Calculated properties

| compound | space group | system | method | remark | ²⁹Si Fermi contact term [MHz] | silicon-29 dipolar hyperfine coupling constant (A∥ − A_iso)/2 [MHz] |
|---|---|---|---|---|---|---|
| diamond cubic Si | Fd-3m | interstitial Zr, charge +2, spin 1, about C3v symmetry, nucleus: Si with 4 Si at 2.35 Å, 6.12 Å from the atom with the most spin, mean of 6 alike | HSE06 hybrid DFT | the isotropic part lacks core polarization | -3.82 | -0.38 |